* orthorhombic Al3 Co5 Ga3 (Imm2): r2SCAN density of states within about 0.4 eV of the Fermi level 0.431 states/eV per atom
* rock salt indium arsenide, Si<sub>In</sub> center, 12.5% Si: MS-B86bl (remark: doubtful: the k-mesh, or the interpolation on it, may be too coarse) density of states within about 0.4 eV of the Fermi level 0.443 states/eV per atom
* orthorhombic Fe2 Pt1 (Pnma), V<sub>Pt</sub><sup>×</sup> center, 24-atom cell: r2SCAN density of states within about 0.4 eV of the Fermi level 0.686 states/eV per atom, spin polarisation near the Fermi level -61.25 %, net spin moment of the cell 50.63 μB, largest spin moment on one atom 3.195 μB
* tetragonal P2 Sb1 Sr4 (I-42d): r2SCAN density of states within about 0.4 eV of the Fermi level 0.784 states/eV per atom
* tetragonal Au1 Zn1 Zr2 (P4/mmm), Zn<sub>Au</sub><sup>×</sup> center, 32-atom cell: r2SCAN density of states within about 0.4 eV of the Fermi level 0.903 states/eV per atom
* antiperovskite Ni<sub>3</sub>ZnC: r²SCAN+SOC density of states within about 0.4 eV of the Fermi level 0.681 states/eV per atom
* AgSn5 (Fmmm), neutral Sn vacancy (13-fold site), 24-atom cell: BEEF-vdW density of states within about 0.4 eV of the Fermi level 0.462 states/eV per atom
* tetragonal Pt9 Ti2 Zn1 (P4/mmm), V<sub>Pt</sub><sup>×</sup> center (site 1 of 4), 24-atom cell: r2SCAN density of states within about 0.4 eV of the Fermi level 0.534 states/eV per atom